Simulation summary

HSEsol predicts that a neutral carbon monovacancy (next to 6 W) in trigonal C$_{2}$N$_{4}$Ta$_{3}$W$_{3}$ (space group P3m1, #156) (48 atoms per supercell) has a DOS within ~0.4 eV of E$_{F}$ of 0.137 states/eV per atom.